Computed values

crystal	symmetry	system	theory	remark	result
orthorhombic Ca$_2$Cu	Pnma, No. 62	-	rev-vdW-DF2	-	net magnetization 0.0 μ_B/atom
BaAg5	P6/mmm	-	GGA-PBEsol	-	calculated density 8.64 g/cm^3; energy relative to competing phases -21 meV atom⁻¹; DOS at E$_F$ 0.56 per eV per atom
Sb2TeSe2	R-3m	-	HSE	-	computed energy band gap 0.8 eV
monoclinic Ca$_2$AuSi$_2$	C2/m, No. 12	-	r²SCAN	-	calculated density 4.96 g/cm^3; energy relative to competing phases 18 meV atom⁻¹; cohesive energy E$_c$ 4.07 eV per atom; DOS at E$_F$ 0.32 per eV per atom
tetragonal Fe$_3$Co$_4$Si	I4/mmm, No. 139	-	r²SCAN	-	γ (most stable face and termination) 2.26 J/m²; work function Φ for the most stable facet and termination 4.69 eV
monoclinic W$_3$GaAl$_3$Ge$_2$ (20-1) surface	C2, No. 5	-	r²SCAN	-	work function φ 4.6 eV
tetragonal SrPd$_2$Si$_2$ (102) surface	I4/mmm, No. 139	-	r²SCAN	-	work function φ 3.1 eV
ScBe2	P6/mmm	no spin	r²SCAN+rVV10	-	ΔE$_f$ -0.1 eV per atom
tetragonal MgZr$_3$Zn$_4$	I4/mmm, No. 139	-	r²SCAN	40% if the elements aren't told apart	proportion of the equilibrium particle surface occupied by the dominant facet type 29.5 %
post-perovskite magnesium metagermanate	Cmcm, No. 63	Cl$_{\mathrm{i}}$	r²SCAN, against HSE06's band edges	-	depth of the donor charge transition level from the CBM 0.41 eV; acceptor ionization energy ΔE$_A$ from the valence band edge 4.32 eV; energy separation between the deepest defect level and the nearest band edge 1.26 eV
Zr23RuN12	Pmm2	-	r²SCAN	-	net magnetization 0.0 μ_B/atom
tetragonal LiRhBi	P4/nmm, No. 129	-	r²SCAN	-	γ (most stable face and termination) 0.27 J/m²; work function Φ for the most stable facet and termination 3.29 eV